Computed values

* tetragonal Cu8Si [I4/mmm]: GFN1-xTB (tight binding) modulus of rigidity (Hill average) 21.09 GPa, polycrystalline Young's modulus (Hill) 58.24 GPa, elastic stiffness constant C11 108.0 GPa, elastic stiffness constant C12 62.38 GPa, elastic stiffness constant C13 72.55 GPa, elastic stiffness constant C33 100.3 GPa
* rhombohedral Sn3GeS4 [R3m]: GGA-PBEsol modulus of rigidity (Hill average) 18.49 GPa, polycrystalline Young's modulus (Hill) 48.98 GPa, elastic stiffness constant C11 73.66 GPa, elastic stiffness constant C12 28.47 GPa, elastic stiffness constant C13 40.83 GPa, elastic stiffness constant C33 53.40 GPa
* cubic NaBaPbNbO6 [F-43m]: MACE-MPA-0 (machine-learned potential) modulus of rigidity (Hill average) 61.72 GPa, polycrystalline Young's modulus (Hill) 159.7 GPa, elastic stiffness constant C11 243.4 GPa, elastic stiffness constant C12 71.63 GPa, elastic stiffness constant C44 49.35 GPa, ν_VRH 0.293
* trigonal PbLa2Se3 [P-3m1]: SevenNet-0 (machine-learned potential) modulus of rigidity (Hill average) 10.82 GPa, polycrystalline Young's modulus (Hill) 30.26 GPa, elastic stiffness constant C11 63.28 GPa, elastic stiffness constant C12 39.25 GPa, elastic stiffness constant C13 45.81 GPa, elastic stiffness constant C33 59.96 GPa
* orthorhombic bismuth orthoniobate (BiNbO4) [Cmcm]: PET-MAD-S 1.6 (machine-learned potential) modulus of rigidity (Hill average) 24.70 GPa, polycrystalline Young's modulus (Hill) 64.62 GPa, max. Γ phonon freq. (computed cell) 836.8 cm⁻¹, ν_VRH 0.308, polycrystalline longitudinal sound velocity 3.931 km/s, S-wave velocity of the polycrystalline material 2.070 km/s
* orthorhombic B4P3As [Amm2]: SevenNet-l3i5 (machine-learned potential) modulus of rigidity (Hill average) 64.81 GPa, polycrystalline Young's modulus (Hill) 167.0 GPa, ν_VRH 0.288, Vickers hardness (empirical model) 9.787 GPa, polycrystalline longitudinal sound velocity 7.825 km/s, S-wave velocity of the polycrystalline material 4.269 km/s
* hexagonal CsGeSb [P6_3mc], on the lattice of CsSnSb: GGA-PBEsol modulus of rigidity (Hill average) 11.06 GPa, polycrystalline Young's modulus (Hill) 26.18 GPa, elastic stiffness constant C11 28.33 GPa, elastic stiffness constant C12 6.94 GPa, elastic stiffness constant C13 5.66 GPa, elastic stiffness constant C33 30.88 GPa
* triclinic C4H15B11Br6Sn [P-1]: rVV10 modulus of rigidity (Hill average) 5.87 GPa, polycrystalline Young's modulus (Hill) 15.31 GPa, ν_VRH 0.304